Calculated properties

Y8CuAl3 (P63mc) was studied in r²SCAN, where its nearest-neighbour Y–Cu distance equals 2.74 angstrom, its nearest-neighbour Y–Al distance equals 3.03 angstrom and its shortest Y–Y bond length equals 3.35 angstrom.
Within r²SCAN, Sc4AgZn3 (P4/mmm, no. 123) is found to have a nearest-neighbour Sc–Zn distance of 2.88 angstrom and a nearest-neighbour Sc–Ag distance of 2.95 angstrom.
Mg2Pd2Zn3 (C2/m, no. 12) was studied in r²SCAN, where its nearest-neighbour Pd–Zn distance equals 2.55 angstrom and its nearest-neighbour Mg–Pd distance equals 2.68 angstrom.
C17H19ClN2O3 (C2, no. 5) was studied in r²SCAN+rVV10, where its nearest-neighbour H–O distance equals 0.98 angstrom, its nearest-neighbour C–H distance equals 1.08 angstrom, its nearest-neighbour C–N distance equals 1.34 angstrom, its shortest C–C bond length equals 1.35 angstrom, its nearest-neighbour C–O distance equals 1.35 angstrom and its nearest-neighbour H–Cl distance equals 2.13 angstrom.
Sr2PdSi2 (C2/m, no. 12) was studied in r²SCAN, where its shortest Si–Si bond length equals 2.32 angstrom, its nearest-neighbour Pd–Si distance equals 2.51 angstrom and its nearest-neighbour Sr–Si distance equals 3.14 angstrom.
NiCoGaO4 (P4122, no. 91) was studied in r²SCAN+U, where its nearest-neighbour Ga–O distance equals 1.86 angstrom, its nearest-neighbour Co–O distance equals 1.92 angstrom and its nearest-neighbour Ni–O distance equals 2.03 angstrom.
Within r²SCAN, ordered RuSb0.5As1.5 (Pm, no. 6) is found to have a nearest-neighbour Ru–As distance of 2.44 angstrom and a nearest-neighbour Ru–Sb distance of 2.59 angstrom.
Within r²SCAN, SrPdSn (P-62m) is found to have a nearest-neighbour Pd–Sn distance of 2.87 angstrom and a nearest-neighbour Sr–Pd distance of 3.16 angstrom.
Within r²SCAN, Ta2Ni9Cu (P4/mmm, no. 123) is found to have a nearest-neighbour Ta–Ni distance of 2.49 angstrom, a nearest-neighbour Ni–Cu distance of 2.50 angstrom and a shortest Ni–Ni bond length of 2.50 angstrom.
ScMgCu4Al2 (P4/mmm, no. 123) was studied in r²SCAN, where its nearest-neighbour Cu–Al distance equals 2.64 angstrom, its nearest-neighbour Mg–Cu distance equals 2.64 angstrom and its nearest-neighbour Sc–Cu distance equals 2.66 angstrom.
Within r²SCAN, La2Pt3AgSi4 (P-4m2, no. 115) is found to have a nearest-neighbour Pt–Si distance of 2.45 angstrom, a nearest-neighbour Ag–Si distance of 2.56 angstrom and a nearest-neighbour La–Si distance of 3.25 angstrom.
BaMgIrSi (P4/nmm, no. 129) was studied in r²SCAN, where its nearest-neighbour Ir–Si distance equals 2.39 angstrom, its shortest Mg–Mg bond length equals 2.91 angstrom and its nearest-neighbour Ba–Si distance equals 3.39 angstrom.
Within r²SCAN+rVV10, KUSe2Cl (P21/m, no. 11) is found to have a nearest-neighbour U–Cl distance of 2.62 angstrom, a nearest-neighbour U–Se distance of 2.78 angstrom and a nearest-neighbour K–Cl distance of 3.09 angstrom.
Within r²SCAN, EuHP4O12 (P-1, no. 2) is found to have a nearest-neighbour H–O distance of 1.00 angstrom, a nearest-neighbour P–O distance of 1.47 angstrom and a nearest-neighbour Eu–O distance of 2.32 angstrom.
Within r²SCAN, Rh2Cu (P-3m1, no. 164) is found to have a nearest-neighbour Rh–Cu distance of 2.62 angstrom.
Within r²SCAN, ZrVAs (Pnma, no. 62) is found to have a nearest-neighbour V–As distance of 2.54 angstrom and a nearest-neighbour Zr–As distance of 2.73 angstrom.